Computed values

Task: estimate the r2SCAN+D3(BJ) result for Zr4InSiC2(11-20) (space group P-6m2, no. 187) (film thickness 8.3 Å).
Answer: work function 2.90 eV